* the reaction SiHCl3* → SiCl3* + H* on Si-terminated tetragonal MoSi2(112) precovered with 8.1 CO per nm², 1.24 nm² cell: rev-vdW-DF2 (remark: this method missed its lab check on clean surfaces' barriers; the surface itself rearranges; the layer rearranges into a lower form than its reference; an adsorbed state may be short-lived; the layer has a lower arrangement that the search missed; counts from the reactant's rearranged layer; the top may be too high, as its layer is in a higher form than the reactant's; may include a further rebuilding of the surface; only an estimate, as no saddle converged) reaction barrier measured from the adsorbed reactant 0.66 eV
* reaction Ru(cymene)(chd)* → Ru(cyclo[C(CH(CH2)(CH3))CHCHC(CH3)CHCH])(chd)* + H* on Ru(10-15) precovered with 11.8 H per nm², 1.69 nm² cell, chd: 1,3-cyclohexadiene, cymene: p-cymene: optB88-vdW//rev-vdW-DF2 (remark: the same calculation in rev-vdW-DF2 missed its lab check on clean surfaces' barriers; an adsorbate's ring lies on the surface, and has nearly left its metal; an adsorbed state may be short-lived; it may split as it lands; the barrier may be far too high, as the path may not begin at the reactant's lowest pose) reaction barrier measured from the adsorbed reactant 1.20 eV
* elementary step SiHCl3* → SiHCl2* + Cl* on NiSi(111) (Ni/Si termination, CH2CHCH2 precoverage 1.7 nm⁻²), supercell area of 1.16 nm²: rev-vdW-DF2 (remark: this method missed its lab check on clean surfaces' barriers; the saddle is mainly another motion than the bond's breaking) reaction barrier measured from the adsorbed reactant 0.19 eV, activation barrier for the back reaction starting from separately adsorbed products 1.68 eV, coverage-induced shift of the transition-state energy from its clean-surface value, both relative to the gas phase -0.51 eV
* reaction Mo(PhEt)2* → Mo(cyclo[C(CHCH3)CHCHCHCHCH])(PhEt)* + H* on Mo(110) precovered with 9.1 H per nm², 1.75 nm² cell, PhEt: ethylbenzene: rev-vdW-DF2 (remark: this method missed its lab check on clean surfaces' barriers) reaction barrier measured from the adsorbed reactant 0.33 eV
* reaction Ru(acac)3* → Ru(acac)2* + acac* on Al-terminated RuAl(100) precovered with 4.3 C2H5 per nm², 1.61 nm² cell, acac: acetylacetonate: rev-vdW-DF2 (remark: this method missed its lab check on clean surfaces' barriers; a lower path may have been missed; only an estimate, as no saddle converged) reaction barrier measured from the adsorbed reactant 1.85 eV, apparent activation energy relative to the gas-phase reactant 1.06 eV
* elementary step NbF5* → NbF4* + F* on NbSi2(10-12) (Si termination) with N(CH3)2 pre-adsorbed at 3.3 per nm², supercell area of 1.53 nm²: rev-vdW-DF2 (remark: this method missed its lab check on clean surfaces' barriers; the surface itself rearranges; an adsorbed state may be short-lived; the search may have missed a lower arrangement of the layer) reaction barrier measured from the adsorbed reactant 0.00 eV
* Si2H6* dissociation to 2 SiH3* on the Si termination of Mo3Si(110), precovered with 7.4 Br per nm², supercell area of 1.35 nm²: optB88-vdW//rev-vdW-DF2 (remark: the same calculation in rev-vdW-DF2 missed its lab check on clean surfaces' barriers; the saddle has no imaginary mode on a rigid slab; the layer rearranges into a higher form than its reference, and a lower one may exist; the saddle is mainly another motion than the bond's breaking) reaction barrier measured from the adsorbed reactant 3.57 eV, apparent activation energy relative to the gas-phase reactant 3.16 eV
* reaction AlH(CH3)2* → AlH(CH3)* + CH3* on Al/Ni-terminated NiAl(110) precovered with 2.4 dmap per nm², 1.64 nm² cell, dmap: 1-dimethylamino-2-propoxide: RPBE//rev-vdW-DF2 (remark: the layer rearranges into a higher form than its reference, and a lower one may exist; an adsorbed state may be short-lived; the layer has a lower arrangement that the search missed) reaction barrier measured from the adsorbed reactant 0.22 eV